Computed values

We ran rev-vdW-DF2//r2SCAN+rVV10 on the etch step CF4(g) → CF3 (on 1 O and 1 Ti) + F (on 1 Ti) (CF4 breaking its C-F bond) on bare anatase TiO2(001) surface (1.28 nm² cell) (remark: not checked against measurements; a higher saddle may lie on the way; the saddle covers only a later part of the step; the saddle covers only part of the step) and found that its reverse barrier is 3.77 eV. When the reaction HfI4 → HfI3* + I* at a full inhibitor layer of pyridine (bound by pyridine → C5H4N* + ½ H2; 4.7 per nm²) on bare Cu(111) (1.48 nm² cell) is calculated with optB88-vdW//r2SCAN+rVV10 (remark: not checked against measurements; the inhibitors move aside, over an unknown barrier), the apparent activation energy relative to the separated reactants is 0.42 eV, the ETS − EIS, with the adsorbed state as initial state (IS) is 1.19 eV, the shift of the transition-state energy by the inhibitor, inhibited less uninhibited surface, each at its best site is 2.38 eV and the reaction energy to the adsorbed products, relative to the separated reactants is 0.31 eV. When Mg substituting for Al at the 180° domain wall on (21-30) in wurtzite AlN (an IDB* with a kink every 2½ cells, whose step moves those kinks, charge -1, one defect per 123 Å² of wall) is calculated with HSE06 on r2SCAN+rVV10 geometries (remark: not checked against measurements; uncorrected for its images' field, which can attract the wall), the easier-direction activation barrier for a domain-wall step across the defect is 1.200 eV, the energy barrier for the domain wall to step through the defect in the harder direction is 1.208 eV, the Ea for domain-wall motion past the defect (overall, easy direction) is 1.566 eV and the ΔE_barrier for the DW to pass the defect, overall, harder direction is 1.603 eV. When the gas-phase dissociative ionization e⁻ + VOF → VF + O⁺ + 2 e⁻ is calculated with B2GP-PLYP-D3(BJ)//ωB97X-D3(BJ) (remark: not checked against measurements), the reaction threshold energy from thermochemistry at 0 K is 20.28 eV. When the attack of aqueous HF on GeH(SiH3)2–H (molecular model of SiGe) with Ge–H bond rupture (3 further explicit waters, etchant at 1 mol/L, direct path with no adduct) is calculated with ωB97M-V/SMD//B3LYP-D4 (remark: this method missed its lab check), the relative Gibbs energy of the pre-reactive complex (25 °C, separated reactants as zero) is 30.4 kJ/mol, the G(TS) − ΣG(isolated reactants) at 25 °C for Ge–F formation and Ge–H scission with transfer of 4 H is 147.0 kJ/mol and the Gibbs energy ΔG of the post-reactive complex relative to the reactants at infinite separation (25 °C) is 17.0 kJ/mol. When F atom loss from gaseous CFI to form CI is calculated with PBE0-D3(BJ)//ωB97X-D3(BJ) (remark: not checked against measurements), the BDE(0 K) is 4.90 eV. We ran HSE06 hybrid DFT on zinc- and tin-codoped wurtzite GaN, with 12.5% and 12.5% of cation sites occupied, respectively (stress-free, one quasi-random Ga36Zn6Sn6N48 cell) (remark: not checked against measurements) and found that its stiffened longitudinal acoustic velocity along c is 7.56 km/s. We ran transition-state theory with Eckart tunneling on CCSD(T)//ωB97X-D3(BJ) on the gas-phase silylation SiH2Cl2 + Si2Cl6 → SiH2ClSiCl3 + SiCl4 (remark: not checked against measurements) and found that its log10 of the high-pressure-limit rate constant (cm³ molecule⁻¹ s⁻¹) at 100 °C is -55.0, its log10 of the high-pressure-limit rate constant (cm³ molecule⁻¹ s⁻¹) at 200 °C is -46.6, its log10 of the high-pressure-limit rate constant (cm³ molecule⁻¹ s⁻¹) at 300 °C is -41.1 and its log10 of the high-pressure-limit rate constant (cm³ molecule⁻¹ s⁻¹) at 400 °C is -37.1.